According to HSE06-D3(BJ)//r²SCAN+rVV10, the reaction AsH3(g) → AsH2* + H* (dissociative adsorption) at two neighbouring rebonded atoms at a step's foot (bare Si and bare Si) on otherwise H-covered Si(001)-2×1 with rebonded SB steps (4.73 nm² cell) (remark: not checked against measurements) has an E_ads of the unreacted molecule (negative = bound) of -0.88 eV and an energy change on going from the separated reactants to the product of -2.85 eV.

According to HSE06-D3(BJ)//r²SCAN+rVV10, the reaction O-H* + Si2H6 → O-SiH3* + SiH4 (first ligand exchange) on amorphous SiO₂ with 4.1 OH groups per square nanometer (surface cell area 1.45 nm²) (remark: not checked against measurements; one patch of a glass that a learned potential made) has an E_ads of the unreacted molecule (negative = bound) of -0.66 eV, a ΔE_rxn from the separated reactants to the separated products of -1.02 eV, a pre-desorption reaction energy, from separated reactants to adsorbed products of -1.43 eV and a desorption energy of the gas-phase product of 0.41 eV.

According to rev-vdW-DF2//r²SCAN+rVV10, the etch step (*Ge)2(*GeH)SiF + HF(g) → (*Ge)2SiF2 + *GeH2 (HF breaking the Si-Ge dimer bond) on Si₀.₅Ge₀.₅(100)-(2×1) surface, each dimer atom capped by one H (site with one Si atom initially bonded to one F (1.61 Å) and three Ge (2.38, 2.39, 2.45 Å), 1.22 nm² surface cell) (remark: not checked against measurements; one random arrangement of the alloy) has an adsorption energy E_ads prior to reaction, with negative values for exothermic adsorption of -0.27 eV and an energy change from the separated reactants to the product of -1.29 eV.